Calculations on an ordered monolayer of the thiol C12H26S (R-SH → RS* + ½ H2, R = dodecyl) on clean nickel (111) surface (3.85 molecules per nm², 1 per cell) with optB88-vdW on rev-vdW-DF2 geometries (remark: this kind of calculation missed its lab check; such changes were mostly too negative; noisy by about 0.05 eV) yield a work function difference (coated minus uncoated) of -1.89 eV.
With transition-state theory on rev-vdW-DF2//r2SCAN+rVV10, we obtain for the etch step (*Ge)SiBr3 → *GeBr + SiBr2(g) (SiBr2 leaving) on (111)-oriented germanium in which every top surface atom carries one H atom (1.25 nm² cell) (remark: r2SCAN+rVV10 missed its lab check on barriers; the products lie above the transition state; the saddle may be that of another motion) a log10 of the first-order rate constant (s⁻¹) for crossing the reaction barrier at 25 °C of -10.9, a log10 of the first-order rate constant (s⁻¹) for crossing the reaction barrier at 250 °C of -0.4 and a log10 of the first-order rate constant (s⁻¹) for crossing the reaction barrier at 600 °C of 5.2.
With HSE06 on r2SCAN geometries, we obtain for a Ga atom (with a share of the trapped electrons; neighbours O at 1.88, 1.91 and 2.00 Å; nearest metal Zn at 2.38 Å; 1.34 Å from the defect) at an O vacancy with one H 4.0 Å away (charge -1; as H on metal; the missing O was bonded to 2 Ga and 2 Zn; the metals nearest to the vacant site are Ga at 1.3 Å, Zn at 1.8 Å, Zn at 2.1 Å, Zn at 3.2 Å and Zn at 3.4 Å) in amorphous ternary oxide containing gallium and zinc in a mole ratio of 1 to 1 (remark: such values missed their lab check; a learned potential made the glass; metals trap two of the electrons) a ⁷¹Ga QCC (C_Q) of -27.6 MHz and a η (EFG) of 0.52.
With r2SCAN+rVV10, we obtain for an O atom (in C2H6O3P; bonded to P; accepting 2 H bonds from O) of the adsorbed product of the step O-H* + PO(OMe)3 → O-PO(OMe)2* + MeOH on α-cristobalite SiO2 (101) with silanol number αOH = 4.9 nm⁻² (single silanols) (coverage 0.61 per nm²) (remark: the product may have lower forms) a bonded O–P distance of 1.48 Å, a shortest d(H···A) of the accepted O–H···A hydrogen bonds of 1.69 Å and a z − z(top heavy atom of the adsorbate-free surface) of 0.9 Å.
With r2SCAN+rVV10, we obtain for W(CO)6 on the 2×1 reconstructed Si(100) surface terminated by one F per dimer atom (coverage 0.85 per nm², intact) a d_min(O_ads···Si_surf), nonbonded of 2.99 Å, a largest W-C bond length change upon adsorption of -0.046 Å and a largest C-O bond length change upon adsorption of 0.013 Å.
Calculations on the band of the symmetric Ru-O stretch of O bonded to three Ru (4 modes per cell) on ruthenium(0001) carrying a quarter monolayer of oxygen in hcp hollows, (2×2) (1.0 nm² cell) with rev-vdW-DF2 yield a d_avg of the bonds involved in the stretching mode of 2.010 Å.
With HSE06 ΔSCF on r2SCAN geometries, we obtain for an O atom (neighbours Ga at 1.86 Å (which has 4 O), Ga at 1.87 Å (4 O), Ga at 1.89 Å (4 O)) in amorphous In-Ga oxide (In:Ga = 1:5) (defect-free, quenched sample 5) (remark: not checked against measurements; a learned potential made the glass) an O 1s binding energy relative to the average for oxygen in the defect-free film of 0.61 eV.
Calculations on the reaction Ni(iPr-dad)2* → Ni(CH3CH(CH3)NCHCHNC(CH3)CH3)(iPr-dad)* + H* on Ni/Si-terminated NiSi(111) precovered with 2.6 H per nm² (1.54 nm² cell, iPr-dad: 1,4-diisopropyl-1,4-diazabutadiene) with rev-vdW-DF2 yield a C-H bond length in the transition state (breaking bond) of 1.52 Å, a magnitude of the imaginary vibrational wavenumber at the saddle point, slab kept rigid of 635 cm-1, a q_Bader(ads) at the TS of -0.53 e and a ZPE(TS) − ZPE(reactant state) of -0.17 eV.